RbB5C7N4 (P3m1), neutral N vacancy, N-rich; r2SCAN; formation energy 7.90 eV
Sr2MnGeO6 (Fm-3m); r2SCAN+rVV10; mean surface energy of the equilibrium shape 1.41 J/m²; flatness of the equilibrium shape 1; elongation of the equilibrium shape 1; sphericity of the equilibrium shape 0.96; formation energy of a 5 nm particle -2.480 eV per atom